Computed values

Calculations on the TiSi(010) surface in Cmmm (8.3 Å thick layer) with r2SCAN meta-GGA yield a work function φ of 3.52 eV. Calculations on a film, in (110) orientation, of Pt3Ru (roughly 10 Å in thickness, a {100} face of the cubic parent, outermost platinum substituted with palladium) with DFT (PBEsol) yield a work function φ of 5.05 eV.